| formula | symmetry | case | method | average distance between the defect S atom and 4 neighboring C atoms [angstrom] |
|---|---|---|---|---|
| 4H-SiC | P63mc | S on Si's site, 4H polytype, charge +2, C3v symmetry | HSE06 at r2SCAN's lattice | 1.793 |